First-principles data

| Formula | Symmetry | Functional | Mixing enthalpy with respect to R3m Ga$_{3}$AlP$_{3}$As and R3m In$_{3}$AlP$_{3}$As [meV/atom] |
|---|---|---|---|
| In2GaAlP3As | Cm | SevenNet-l3i5 (machine-learned potential) | 13.31 |